We ran DFT-PBE on Bi₂ZnSr₂ (space group Ibam, #72) and found that its volume is 34.4 Å³ per atom.
We ran r2SCAN+rVV10 on Au₅Mg₃Gd₂ (space group R3̄m, #166) and found that its density is 11.30 g/cm³, its cohesive energy is 4.01 eV/atom and its states at Fermi level is 0.442 per eV per atom.